Computed values

Task: estimate the r²SCAN+DMFT at 600 K with a fixed double counting result for FeNiB2 (space group Pmn21) (double counting: fixed, bands: r2scan, kelvin: 600).
Answer: relative change in resistivity for a tenfold reduction in the assumed scattering rate 61 %

Q: What does r²SCAN+rVV10 give for K$_{2}$TeS$_{2}$ (space group No. 36)?
A: The calculated band gap is 1.2 eV.

Q: What does r²SCAN give for BaGe2 (space group P-3m1)?
A: The net magnetization is 0.0 μ_B/atom.

Task: estimate the HSE06 result for Sn$_{2}$O(PO$_{4}$)$_{2}$ (space group No. 62).
Answer: calculated lowest direct bandgap 4.46 eV and calculated band gap in the presence of spin-orbit coupling 4.46 eV

Q: What does Boltzmann equation in r²SCAN give for ZnBe15O16 (space group P-4m2) (temperature: 300)?
A: The Tr(κ$_{L}$)/3 (r2SCAN, T = 300 K) is 121.2 W/(m·K), the r2SCAN Boltzmann-equation mean phonon linewidth relative to frequency at 300 K is 0.27 % and the ratio of coherence conductivity κ$_{c}$ to total lattice thermal conductivity κ$_{L}$ at 300 K (BTE with the r2SCAN functional) is 0.78 %.

Task: estimate the r²SCAN+rVV10 result for Ca2TiSn2O8 (space group C2/m).
Answer: heat of formation -2.7 eV atom⁻¹

Q: What does r²SCAN give for Fe$_{2}$Al$_{2}$SiTe$_{2}$ (space group No. 166)?
A: The max. atomic moment is 2.11 Bohr magnetons, the magnetisation μ$_{0M}$ is 0.00 T, the absolute spin polarisation at the Fermi level is 0.00 % and the energy gain of the FM state over the most stable alternative spin configuration is -70 meV per magnetic atom.

Task: estimate the a switching path (energies and Berry phases in r²SCAN) result for LiAl$_{2}$NbN$_{4}$ (space group No. 4).
Answer: intrinsic coercive electric field E$_{c}$ 17.1 MV/cm

Q: What does HSE06 give for ScIr(BO$_{3}$)$_{2}$ (space group No. 148) (temperature: 300)?
A: The lattice part of the thermal conductivity parallel to c at 300 K (Boltzmann transport theory, HSE06 hybrid DFT) is 18.63 W/(m·K).

Task: estimate the r²SCAN result for the (01-11) surface of W2Re6B (space group P-3m1).
Answer: vacuum work function 4.8 eV

Task: estimate the r²SCAN result for WReRu (space group No. 63).
Answer: net magnetization 0.0 μ_B/atom

Q: What does r²SCAN+rVV10 give for Li$_{2}$Zr$_{2}$N$_{3}$ (space group No. 166)?
A: The net magnetization is 0.0 μ_B/atom.

Q: What does r²SCAN give for TiVC$_{2}$ (space group No. 164)?
A: The net magnetization is 0.0 μ_B/atom.

Task: estimate the r²SCAN result for ilmenite-type magnesium metastannate (space group No. 148).
Answer: shear modulus 85 GPa and Young's modulus (Y) 216 GPa

Q: What does r²SCAN give for Sc$_{2}$TcNi (space group No. 123)?
A: The cell volume per atom is 16 Å³/atom.

Q: What does r²SCAN give for TiNbC$_{2}$ (space group No. 166)?
A: The transport spin polarization (negative if minority spins dominate) is 0.00 %, the lowest plasma frequency ω$_{p}$ along any direction is 5.80 eV, the maximum plasma frequency over all directions is 6.03 eV, the ρλ product is 10.1 10⁻¹⁶ Ω m², the ρ$_{0λ}$ along the optimal transport axis is 9.5 10⁻¹⁶ Ω m² and the ρλ along the worst axis is 10.3 10⁻¹⁶ Ω m².